Simulation summary

crystal	system	method	remark	result
am-In₂O₃	In atom (bonded to 5 O; 2.63 Å from the defect) at interstitial H (charge +1; as a hydroxyl; nearest metals In at 2.6 Å, In at 2.6 Å, In at 2.6 Å, In at 3.1 Å and In at 3.5 Å)	LAK on r2SCAN geometries	such values missed their lab check, which had only other elements; a learned potential made the glass	¹¹⁵In nuclear quadrupole coupling constant (C_Q) 201 MHz
SiHOCH3 adsorbed on Si-terminated ZrSi2(021) (axes c < a < b)	-	rev-vdW-DF2	-	Si–H bond distance in the adsorbate 1.50 angstrom
single-silanol-terminated (101) surface of α-cristobalite SiO₂ with a hydroxyl density of 4.9 nm⁻²	etch step (*CH2)2(*O)SiF + HF(g) → (*CH2)2SiF2 + *OH (HF breaking the Si-O back bond; CH2 in place of two of the site's O neighbours), in-plane cell area of 1.63 nm²	transition-state theory on HSE06-D3(BJ)//r2SCAN+rVV10	r2SCAN+rVV10 missed its lab check on barriers	base-10 logarithm of the reaction rate in s⁻¹ per unoccupied site, starting from the gaseous reactant at 1 Torr and 25 °C -18.8; base-10 logarithm of the reaction rate in s⁻¹ per unoccupied site, starting from the gaseous reactant at 1 Torr and 250 °C -9.7; base-10 logarithm of the reaction rate in s⁻¹ per unoccupied site, starting from the gaseous reactant at 1 Torr and 600 °C -4.9; log₁₀[k(25 °C)/s⁻¹] for reaction from the adsorbed complex -18.7; log₁₀[k(250 °C)/s⁻¹] for reaction from the adsorbed complex -5.4; log₁₀[k(600 °C)/s⁻¹] for reaction from the adsorbed complex 1.6
bare Ru(0001)	reaction Hf(OtBu)4 → Hf(OtBu)3* + OtBu* (Hf(OtBu)4 = tetrakis(tert-butoxo)hafnium) at a full inhibitor layer of pyridine (bound by pyridine → pyridine*; 2.5 per nm²), 1.57 nm² cell, gas at 10 Pa	transition-state theory on r2SCAN+rVV10	not checked against measurements; the inhibitors move aside, over an unknown barrier; the product can fall back, so it assumes a further step that takes 1 s; with estimated vibrations	log10(r_net / s⁻¹) per site at 150 °C, competing reactions neglected -16.6; log10(r_net / s⁻¹) per site at 250 °C, competing reactions neglected -16.8; log10(r_net / s⁻¹) per site at 350 °C, competing reactions neglected -16.9